First-principles data

Compound  Symmetry  Functional  Result
Tl₂Sr(SeO₄)₂  R3̄m  GW (G0W0@r²SCAN)  computed band gap 6.4 eV
C₁₀H₈ClCuN₂S  P1̄  r²SCAN+rVV10  elastic constant (C44) 5.7 GPa; elastic constant (C55) 9.0 GPa; elastic constant (C66) 6.7 GPa; elastic constant (C14) 0.6 GPa; elastic constant (C15) -1.5 GPa; elastic constant (C16) -0.3 GPa
Cr2Pt9Au  P4/mmm  DFT (r2SCAN)  nearest neighbours (Cr–Pt) 2.71 Å; nearest neighbours (Pt–Pt) 2.74 Å; nearest neighbours (Pt–Au) 2.78 Å
Ba₄Se₃  R3̄m  r²SCAN+rVV10  mean Bader basin volume (Ba) 35.5 Å³; mean Bader basin volume (Se) 43.6 Å³
Na₄ReO₅  P1̄  DFT (r2SCAN)  hole mass (at 9° from [011]) 11 m_e; hole mass (at 17° from [1−11]) 27 m_e; hole mass (at 13° from [110]) 32 m_e
MgFe₃Cr₈O₁₆  P4̄m2  r²SCAN+U  effective density of valence states at 300 K 5.7e+20 per cm³; distance to the next valence band of its spin 0.00 eV; distance to the valence top of the other spin 0.90 eV
KV(HPO₃)₂  Cmc2₁  r²SCAN+U  electron mass (along a) 1.4 m_e
TbS  Fm-3m  DFT (r2SCAN)  reflectance (450 nm) 49 %; reflectance (550 nm) 81 %; reflectance (633 nm) 88 %; reflectance (650 nm) 89 %
Ca₂IrPtZn  Imm2  DFT (r2SCAN)  wavelength (dip in reflectance) 420 nm; reflectance (dip in reflectance) 40 %
Pd₄Pt₅Ag₂  C2/m  DFT (r2SCAN)  mean Bader basin volume (Pd) 15.2 Å³; mean Bader basin volume (Pt) 16.4 Å³; mean Bader basin volume (Ag) 14.8 Å³
Lu₂TiO₅  C2/c  DFT (r2SCAN)  energy of formation -3.6 eV/atom
Sc3Zn4Al2  C2/m  DFT (r2SCAN)  volume 18 Å³/atom
Ti₄AuZnN₂  P6̄m2  DFT (r2SCAN)  unscreened plasma energy of free electrons 2.65 eV; least unscreened plasma energy over polarisations 1.74 eV; lowest plasmon 14.78 eV; plasmonic quality −ε1/ε2 at 633 nm 0.02; sunlight absorbed by an opaque piece 42 %; daylight through a 10 nm film 25 %
C₂₈H₂₄N₂S₂  P1̄  r²SCAN+rVV10  quadrupole coupling size (S) 38.9 MHz; highest NQR line (S) 21.4 MHz
WMo₂  P1̄  DFT (r2SCAN)  electrons per atom (filled shells, W 5d) 4.9; band centre from the Fermi level (filled shells, W 5d) -3.13 eV; electrons per atom (filled shells, Mo 4d) 5.2; band centre from the Fermi level (filled shells, Mo 4d) -3.04 eV
Ca₂HfTiN₄  P2/m  DFT (r2SCAN)  bulk over shear modulus 1.31; longitudinal sound speed 7.82 km/s; transverse sound speed 4.82 km/s; mean sound speed 5.31 km/s; Debye temperature 686 K; minimum lattice thermal conductivity 1.8 W/(m K)